Computed values

| crystal | space group | system | functional | remark | DOS within ~0.2 eV of E_F [states/eV per atom] |
|---|---|---|---|---|---|
| orthorhombic Cr3VB3C(0 1 0) surface | Amm2 | 7.3 Å thin film | DFT-PBEsol | doubtful | 0.821 |